First-principles data

At the DFT (r2SCAN) level, La2Cu [P-3m1] shows an E_form of 0.07 eV/atom.

At the rSCAN level, Zn2PbO4 [Cmmm, orthorhombic] (remark: doubtful: it includes the strain energy of another functional's geometry) shows an E_form of -1.37 eV/atom.